Calculated properties

r2SCAN gives GaN$_{11}$P$_{6}$ (Cm, monoclinic) an ε$_{∞}$ (r2SCAN) of 4.70.
r2SCAN predicts that AlBO3 (C2/c) has an ε$_{∞}$ (r2SCAN) of 3.08.
r2SCAN gives Ca$_{2}$GeS$_{4}$Sr (Pm, monoclinic) an ε$_{∞}$ (r2SCAN) of 5.76.
r2SCAN predicts that In$_{2}$MgN$_{4}$Sn (Pc, monoclinic) has an ε$_{∞}$ (r2SCAN) of 6.63.
r2SCAN gives K$_{3}$VO$_{4}$ (tripotassium vanadate) (P2$_{1}$3, cubic) an ε$_{∞}$ (r2SCAN) of 2.68.
r2SCAN predicts that Al$_{2}$N$_{6}$W$_{3}$ (P6$_{3}$/mcm, hexagonal) has an ε$_{∞}$ (r2SCAN) of 10.71.
r2SCAN gives tetragonal barium tungstate an ε$_{∞}$ (r2SCAN) of 3.27.
r2SCAN gives Be$_{4}$Se$_{3}$Te (Pmn2$_{1}$, orthorhombic) an ε$_{∞}$ (r2SCAN) of 5.94.
r2SCAN predicts that Br$_{3}$GaMg (Pnma, orthorhombic) has an ε$_{∞}$ (r2SCAN) of 3.89.
r2SCAN gives RaS (radium sulfide) (Cmcm, orthorhombic) an ε$_{∞}$ (r2SCAN) of 5.03.
r2SCAN predicts that CsAlW2O8 (P-3m1) has an ε$_{∞}$ (r2SCAN) of 2.68.
r2SCAN predicts that O$_{6}$SiSr$_{2}$Zr (Fm$\bar{3}$m, cubic) has an ε$_{∞}$ (r2SCAN) of 4.03.
r2SCAN gives BaHgSe (P4/nmm, tetragonal) an ε$_{∞}$ (r2SCAN) of 8.29.
r2SCAN gives Ba2MgMoO6 (Fm-3m) an ε$_{∞}$ (r2SCAN) of 4.53.
r2SCAN gives Ge5Te2S8 (I-4) an ε$_{∞}$ (r2SCAN) of 6.05.
r2SCAN predicts that GaMgN$_{4}$SbZn (Pc, monoclinic) has an ε$_{∞}$ (r2SCAN) of 5.64.
r2SCAN gives Ba$_{2}$K$_{2}$O$_{12}$Ta$_{2}$TiZr (R$\bar{3}$m, rhombohedral) an ε$_{∞}$ (r2SCAN) of 5.02.
r2SCAN gives Cd$_{2}$O$_{6}$ScTa (P2$_{1}$/c, monoclinic) an ε$_{∞}$ (r2SCAN) of 4.97.
r2SCAN gives As$_{6}$CdO$_{24}$Ti$_{4}$ (R$\bar{3}$, rhombohedral) an ε$_{∞}$ (r2SCAN) of 3.82.
r2SCAN gives Hf$_{3}$Ni$_{4}$Sb$_{4}$ (I$\bar{4}$2m, tetragonal) an ε$_{∞}$ (r2SCAN) of 17.44.
r2SCAN predicts that two-layer pseudowollastonite (calcium metasilicate) (C2/c, monoclinic) has an ε$_{∞}$ (r2SCAN) of 2.72.
r2SCAN gives ZnNiF6 (R-3) an ε$_{∞}$ (r2SCAN) of 4.19.
r2SCAN predicts that Be$_{2}$CuGaTe$_{4}$ (I$\bar{4}$, tetragonal) has an ε$_{∞}$ (r2SCAN) of 8.66.
r2SCAN predicts that NdAlO$_{3}$ (neodymium aluminate) (Imma, orthorhombic) has an ε$_{∞}$ (r2SCAN) of 4.24.